{"compound": "CuGa2AsTe2", "space_group": "I-4m2", "system": "Nd on Cu's site", "method": "r²SCAN+rVV10 with HSE06 band edges", "remark": "further charges may be stable", "number of unpaired spins in the +2 charge state (4f electrons not counted)": 0.00, "number of unpaired spins in the +1 charge state (4f electrons not counted)": 1, "number of unpaired spins in the 0 charge state (4f electrons not counted)": 0.00}
{"compound": "ZnCdSi₂P₄", "space_group": "I-4", "system": "Nd_Cd", "method": "r²SCAN with HSE06 band edges", "number of unpaired spins in the +1 charge state (4f electrons not counted)": 0.00, "number of unpaired spins in the 0 charge state (4f electrons not counted)": 1, "number of unpaired spins in the -1 charge state (4f electrons not counted)": 0.00}
{"compound": "DyNaSe₂", "space_group": "R-3m", "system": "v_Dy", "method": "r²SCAN+rVV10 with HSE06 band edges", "remark": "further charges may be stable", "number of unpaired spins in the +3 charge state (4f electrons not counted)": 0.00, "number of unpaired spins in the +2 charge state (4f electrons not counted)": 1, "number of unpaired spins in the +1 charge state (4f electrons not counted)": 0.00, "number of unpaired spins in the -2 charge state (4f electrons not counted)": 1, "number of unpaired spins in the -3 charge state (4f electrons not counted)": 0.00}
{"compound": "AlN", "system": "Gd_Al", "method": "r²SCAN with HSE06 band edges", "number of unpaired spins in the +1 charge state (4f electrons not counted)": 1, "number of unpaired spins in the 0 charge state (4f electrons not counted)": 0.00}
{"compound": "GaAl7O12", "space_group": "R-3", "system": "Dy on Ga's site", "method": "r²SCAN with HSE06 band edges", "number of unpaired spins in the +1 charge state (4f electrons not counted)": 1, "number of unpaired spins in the 0 charge state (4f electrons not counted)": 0.00, "number of unpaired spins in the -2 charge state (4f electrons not counted)": 0.00}
{"compound": "KBOF₂", "space_group": "P2₁/c", "system": "Pr_K, crystallographic site 4e, x/a = 0.35, y/b = 0.72, z/c = 0.85", "method": "r²SCAN with HSE06 band edges", "remark": "further charges may be stable", "number of unpaired spins in the +2 charge state (4f electrons not counted)": 0.00, "number of unpaired spins in the +1 charge state (4f electrons not counted)": 1, "number of unpaired spins in the 0 charge state (4f electrons not counted)": 2}
{"compound": "YScO3", "space_group": "Ibca", "system": "Pm on Y's site, site 8e at 0 0.25 0.04", "method": "r²SCAN with HSE06 band edges", "remark": "further charges may be stable", "number of unpaired spins in the 0 charge state (4f electrons not counted)": 0.00, "number of unpaired spins in the -1 charge state (4f electrons not counted)": 1, "number of unpaired spins in the -2 charge state (4f electrons not counted)": 0.00}
{"compound": "CaGaO₄B", "space_group": "Ccc2", "system": "Tm_Ca", "method": "r²SCAN with HSE06 band edges", "number of unpaired spins in the +1 charge state (4f electrons not counted)": 0.00, "number of unpaired spins in the 0 charge state (4f electrons not counted)": 1, "number of unpaired spins in the -1 charge state (4f electrons not counted)": 0.00}
{"compound": "Bi₂TbO₄Br", "space_group": "P4/mmm", "system": "Bi_Tb", "method": "r²SCAN with HSE06 band edges", "remark": "further charges may be stable", "number of unpaired spins in the +2 charge state (4f electrons not counted)": 0.00, "number of unpaired spins in the +1 charge state (4f electrons not counted)": 1, "number of unpaired spins in the 0 charge state (4f electrons not counted)": 0.00}
{"compound": "hexagonal MgRbF₃", "system": "Ho_Mg, on the 2a site, fractional coordinates 0, 0, 0", "method": "r²SCAN with HSE06 band edges", "number of unpaired spins in the +1 charge state (4f electrons not counted)": 0.00, "number of unpaired spins in the 0 charge state (4f electrons not counted)": 1}
{"compound": "double perovskite Ba2MgWO6", "space_group": "Fm-3m", "system": "Pr on Ba's site", "method": "r²SCAN with HSE06 band edges", "remark": "further charges may be stable", "number of unpaired spins in the +1 charge state (4f electrons not counted)": 0.00, "number of unpaired spins in the 0 charge state (4f electrons not counted)": 1}
{"compound": "gamma-TaON", "system": "Nd_Ta, 4i Wyckoff site with reduced coordinates (0.1, 0, 0.21)", "method": "r²SCAN with HSE06 band edges", "number of unpaired spins in the +1 charge state (4f electrons not counted)": 1, "number of unpaired spins in the 0 charge state (4f electrons not counted)": 0.00, "number of unpaired spins in the -2 charge state (4f electrons not counted)": 0.00}
{"compound": "orthorhombic AgSe2Tm", "space_group": "P212121", "system": "Ag-on-Tm antisite defect", "method": "r²SCAN with HSE06 band edges", "remark": "further charges may be stable", "number of unpaired spins in the -1 charge state (4f electrons not counted)": 1, "number of unpaired spins in the -2 charge state (4f electrons not counted)": 0.00}
{"compound": "Hf7TiO16", "space_group": "P1", "system": "Dy on Hf's site, site 1a at 0.97 0.99 0.49", "method": "r²SCAN with HSE06 band edges", "number of unpaired spins in the +1 charge state (4f electrons not counted)": 0.00, "number of unpaired spins in the 0 charge state (4f electrons not counted)": 1, "number of unpaired spins in the -1 charge state (4f electrons not counted)": 0.00}
{"compound": "tetragonal AgGeInTe4", "space_group": "I-4", "system": "Ag-site Pr", "method": "r²SCAN+rVV10 with HSE06 band edges", "remark": "further charges may be stable", "number of unpaired spins in the +2 charge state (4f electrons not counted)": 0.00, "number of unpaired spins in the +1 charge state (4f electrons not counted)": 1}
{"compound": "chalcopyrite SnMgP₂", "system": "Gd_Mg", "method": "r²SCAN with HSE06 band edges", "remark": "further charges may be stable", "number of unpaired spins in the +1 charge state (4f electrons not counted)": 0.00, "number of unpaired spins in the 0 charge state (4f electrons not counted)": 1}
{"compound": "Sr2Zr3O8", "space_group": "C2/m", "system": "Pr on Sr's site", "method": "r²SCAN with HSE06 band edges", "remark": "further charges may be stable", "number of unpaired spins in the +1 charge state (4f electrons not counted)": 0.00, "number of unpaired spins in the 0 charge state (4f electrons not counted)": 1}
{"compound": "Mo₂NdRbO₈", "space_group": "Pbcn", "system": "Zr_Nd", "method": "r²SCAN with HSE06 band edges", "remark": "further charges may be stable", "number of unpaired spins in the +1 charge state (4f electrons not counted)": 0.00, "number of unpaired spins in the 0 charge state (4f electrons not counted)": 1}
{"compound": "orthorhombic TiY₂O₅", "system": "Ho_Y, 4c (0.12, 0.25, 0.22)", "method": "r²SCAN with HSE06 band edges", "number of unpaired spins in the +3 charge state (4f electrons not counted)": 1, "number of unpaired spins in the +2 charge state (4f electrons not counted)": 0.00, "number of unpaired spins in the +1 charge state (4f electrons not counted)": 1, "number of unpaired spins in the 0 charge state (4f electrons not counted)": 0.00}
{"compound": "DyRbS₂", "space_group": "R-3m", "system": "Zr_Dy", "method": "r²SCAN+rVV10 with HSE06 band edges", "remark": "further charges may be stable", "number of unpaired spins in the +1 charge state (4f electrons not counted)": 0.00, "number of unpaired spins in the 0 charge state (4f electrons not counted)": 1}
{"compound": "NaSmSe2", "space_group": "R-3m", "system": "interstitial Sm", "method": "r²SCAN+rVV10 with HSE06 band edges", "remark": "further charges may be stable", "number of unpaired spins in the +3 charge state (4f electrons not counted)": 0.00, "number of unpaired spins in the +2 charge state (4f electrons not counted)": 1, "number of unpaired spins in the +1 charge state (4f electrons not counted)": 0.00}
{"compound": "DyPSe₃S", "space_group": "P-1", "system": "Dyᵢ", "method": "r²SCAN+rVV10 with HSE06 band edges", "remark": "further charges may be stable", "number of unpaired spins in the +3 charge state (4f electrons not counted)": 0.00, "number of unpaired spins in the +1 charge state (4f electrons not counted)": 0.00, "number of unpaired spins in the 0 charge state (4f electrons not counted)": 1}
{"compound": "RbSmO2", "space_group": "R-3m", "system": "Sm on Rb's site", "method": "r²SCAN with HSE06 band edges", "remark": "further charges may be stable", "number of unpaired spins in the +2 charge state (4f electrons not counted)": 0.00, "number of unpaired spins in the +1 charge state (4f electrons not counted)": 1}
{"compound": "chalcopyrite MgSiAs₂", "system": "Nd_Mg", "method": "r²SCAN with HSE06 band edges", "number of unpaired spins in the +1 charge state (4f electrons not counted)": 0.00, "number of unpaired spins in the 0 charge state (4f electrons not counted)": 1}
{"compound": "Ga₂Pr₄O₉", "space_group": "P2₁/c", "system": "v_Pr, crystallographic site 4e, x/a = 0.17, y/b = 0.62, z/c = 0.57", "method": "r²SCAN with HSE06 band edges", "remark": "further charges may be stable", "number of unpaired spins in the +2 charge state (4f electrons not counted)": 1, "number of unpaired spins in the +1 charge state (4f electrons not counted)": 0.00, "number of unpaired spins in the 0 charge state (4f electrons not counted)": 1, "number of unpaired spins in the -1 charge state (4f electrons not counted)": 0.00, "number of unpaired spins in the -3 charge state (4f electrons not counted)": 0.00}
{"compound": "ZnCu₂SiTeS₃", "space_group": "Cm", "system": "Pm_Cu", "method": "r²SCAN with HSE06 band edges", "remark": "further charges may be stable", "number of unpaired spins in the +2 charge state (4f electrons not counted)": 0.00, "number of unpaired spins in the +1 charge state (4f electrons not counted)": 1, "number of unpaired spins in the 0 charge state (4f electrons not counted)": 0.00}
{"compound": "LiTiF5", "space_group": "C2/c", "system": "Pm on Li's site", "method": "r²SCAN with HSE06 band edges", "remark": "further charges may be stable", "number of unpaired spins in the +2 charge state (4f electrons not counted)": 0.00, "number of unpaired spins in the +1 charge state (4f electrons not counted)": 1}
{"compound": "Sm2Ti2O5S2", "space_group": "I4/mmm", "system": "Ti on Sm's site", "method": "r²SCAN with HSE06 band edges", "remark": "further charges may be stable", "number of unpaired spins in the +1 charge state (4f electrons not counted)": 0.00, "number of unpaired spins in the 0 charge state (4f electrons not counted)": 1}
{"compound": "In₂CaF₈", "space_group": "C2/m", "system": "Nd_Ca", "method": "r²SCAN with HSE06 band edges", "number of unpaired spins in the +1 charge state (4f electrons not counted)": 0.00, "number of unpaired spins in the 0 charge state (4f electrons not counted)": 1, "number of unpaired spins in the -1 charge state (4f electrons not counted)": 0.00}